{"compound": "vacuum-separated Hf0.5Zr0.5O2 (101) slab containing 8 cation planes and constructed from the non-centrosymmetric orthorhombic structure (space group Pca2_1)", "system": "polar along c, Hf and Zr ordered in alternate layers, after adsorption of 3 HF on each face of the 37 Å² cell", "method": "r2SCAN on r2SCAN+rVV10 geometries", "remark": "not checked against measurements", "energy of the parent bulk crystal relative to the bulk monoclinic (P21/c) phase [meV per cation]": 54.6}